First-principles data

crystal & symmetry & case & functional & remark & result \\
\hline
CsKSn$_{2}$I$_{6}$ & P4/mmm & SL with (m, n) = (1, 1) & DFT (PBE) & - & hole mass (harmonic mean over directions) 0.051 m_e \\
YScIn & P3m1 & SL with (m, n) = (2, 2) & DFT (PBEsol) & doubtful & density of states within about 0.4 eV of the Fermi level 1.118 states/eV per atom \\
indium(II) sulfide & - & isolated sheet, bilayer, 180° twist, S above a hollow site & HSE06 hybrid DFT & - & theoretical band gap 2.23 eV \\
Cs2SnCdI6 & P4/m & - & DFT (PBE) & - & volume 46.2 Å³ per atom \\
gallium monotelluride & - & isolated sheet, bilayer, parallel stacking, Te over Ga & PBE+D3 & - & ionization potential 4.93 eV \\
Ba$_{2}$CoAgAs$_{2}$ & Pmm2 & - & DFT (PBEsol) & - & density of states within about 0.4 eV of the Fermi level 0.685 states/eV per atom; spin polarisation near the Fermi level -51.80 %; largest spin moment on one atom 1.069 μB \\
Fe2Co2PdPtNi2 & R3m & 1 + 1 superlattice & DFT (PBE) & - & energy of formation 0.05 eV per atom \\
anhydrous magnesium chloride & - & isolated sheet & PBE+D3(BJ) & - & theoretical smallest direct gap 6.071 eV \\